an O vacancy with added H near the interface of Al2O3 on cation-terminated In0.5Ga0.5As(001), 0.1 Å into the In0.5Ga0.5As from interface 1, the upper cation-terminated (001) face of In0.5Ga0.5As against Al2O3
functional: r²SCAN
remark: one site in one model; one charge is only metastable; the passivant doesn't stay bonded at the defect; includes a wider rearrangement of the stack; the same calculation in HSE06 missed its lab check
(+3/+1) charge transition level above the VBM of In0.5Ga0.5As: -0.81 eV